Computed values

| compound | symmetry | theory | result |
|---|---|---|---|
| ZrGaSn | Cmcm | DFT (r2SCAN) | mean Zr Bader volume 16.2 Å3; mean Ga Bader volume 21.3 Å3; mean Sn Bader volume 24.4 Å3 |
| NaCuScTe3 | P21/m | r2SCAN+rVV10 | mean Na Bader volume 10.3 Å3; mean Cu Bader volume 14.7 Å3; mean Sc Bader volume 11.5 Å3; mean Te Bader volume 42.3 Å3 |
| U2AgNa2Se6 | C2/m | r2SCAN+rVV10 | mean Na Bader volume 9.5 Å3; mean Ag Bader volume 20.8 Å3; mean U Bader volume 20.0 Å3; mean Se Bader volume 35.7 Å3 |
| Sn2MnF6 | C2/c | r2SCAN+U | mean Mn Bader volume 11.0 Å3; mean Sn Bader volume 26.3 Å3; mean F Bader volume 15.2 Å3 |